DFT results

- IrCoAl2 (space group P4/mmm): PBEsol magnetization M 0.0 μB per atom